compound	space group	system	theory	remark	result	measured
simple cubic Sn	-	-	PBE	-	second-order elastic constant C44 3.95 GPa; Poisson's ratio (Voigt–Reuss–Hill average) 0.372	Sn (I41/amd): Poisson's ratio = 0.34 (298 K)
GaAs	P6_3mc, hexagonal	at the lattice parameters of InAs	PW91	doubtful	second-order elastic constant C44 23.94 GPa; Poisson's ratio (Voigt–Reuss–Hill average) -0.007; polycrystalline longitudinal sound velocity 3.560 km s⁻¹; transverse wave speed c_T in a polycrystalline solid 2.526 km s⁻¹; elastic-constant Debye temperature T_D 263.5 K	unstrained GaAs (F-43m): Poisson's ratio = 0.23, longitudinal speed of sound = 5.15 km/s (acoustic velocity for backward Brillouin scattering), transverse speed of sound = 3.35 km/s (300 K), Debye temperature = 360 K (300 K)